Simulation summary

Compound  Symmetry  Case  Method  Remark  Result  experimental value
HfPtS4  P2/m, no. 10  sheet, 1 layer  optB88-vdW  doubtful: the cell's symmetry or starting geometry may have kept it from a lower structure  hole mass (harmonic mean over directions) 0.670 m_e  -
Li  Im-3m, no. 229  Zr_Li center, 1 in 54  LDA  doubtful: it includes the strain energy of another functional's geometry  substitution energy 2.00 eV  -
L10 CuNi  P4/mmm, no. 123  (110) slab, 5.2 Å film  r²SCAN  -  surface energy 2.24 J/m2  -
TiPtSi  Pnma, no. 62  As_Si center, 12.5% As  r²SCAN  -  lattice constant a 6.370 Å; lattice constant b 3.806 Å; lattice constant c 7.373 Å; mean distance from the doped site to its 9 nearest neighbours 2.630 Å; change in volume per atom 0.828 %  -
rutile WO2  -  (110) slab, 10.5 Å film  r²SCAN  -  work function 4.91 eV  WO2 (P21/c): work function = 4.95 eV
tetragonal ZrO2  -  (100) slab, 3.6 Å film  GGA-PBE  -  electron affinity 2.62 eV  ZrO2 (phase not stated): electron affinity = 2.07 eV
ordered W0.5Mo0.5S1.75Se0.25  Cm, no. 8  -  vdW-DF-cx  -  theoretical widest gap near the Fermi level 0.786 eV; theoretical gap between filled and empty levels 0.786 eV  -
TiNbRu4Al2  R-3m, no. 166  -  SevenNet-l3i5 (machine-learned potential)  -  volume 14.6 Å³/atom  -
CoAuSi2  Pmn21, no. 31  Cu_Au center, 12.5% Cu  GGA-PBEsol  -  lattice constant a 3.446 Å; lattice constant b 5.418 Å; lattice constant c 5.831 Å; mean distance from the doped site to its 10 nearest neighbours 2.538 Å; change in volume per atom -1.490 %  -
MoReS3Se  P3m1  neutral Mo-on-Re antisite, 24-atom cell  optB88-vdW  doubtful: the cells may differ in a second way, such as a distortion that only some of them made, so their differences needn't come from the stated change  density of states within about 0.4 eV of the Fermi level 0.220 states/eV per atom  -
Si4Ge3C  P-43m, no. 215  -  GFN1-xTB (tight binding)  -  density of states within about 0.4 eV of the Fermi level 0.168 states/eV per atom; energy of mixing from SiC and SiGe in the F-43m structure 138.3 meV/atom  -
Ni3Sn  Pmmn  -  GGA-PBEsol  doubtful  density of states within about 0.2 eV of the Fermi level 0.629 states/eV per atom  -
ordered Hf0.5Zr0.5O2  I41/a, no. 88  (110) slab, 5.4 Å film  LDA  doubtful: it includes the strain energy of another functional's geometry  surface energy 2.08 J/m2  -
ordered AlP0.75As0.25  R3m, no. 160  (11-20) slab, 3.9 Å film  GGA-PBE  -  electron affinity 3.74 eV  -
AlAs  -  (110) film, about 8 Å thick, with Sb for the outermost As  LAK  -  ionization potential 4.79 eV  -
Fe2NiPt5  I4/mmm, no. 139  -  GGA-PBEsol  -  density 17.24 g/cm³; mean distance to the nearest neighbour 2.685 Å; lattice constant a 5.416 Å; lattice constant c 7.526 Å; mean distance from Ni to its 12 nearest neighbours 2.692 Å; mean distance from Pt to its 12 nearest neighbours 2.692 Å  -